Simulation summary

With DFT-r2SCAN, we obtain for a (301)-oriented Ta2NbB2 surface (space group P4/mbm, #127) a vacuum work function of 4.1 eV. With DFT-r2SCAN, we obtain for GdNi3AlB (space group P6/mmm) a mass per unit volume of 7.89 g/cm³, a decomposition energy (negative if stable) of -19 meV atom⁻¹, a cohesive energy E_c of 5.19 eV atom⁻¹ and a D(E_F) of 0.63 per eV per atom.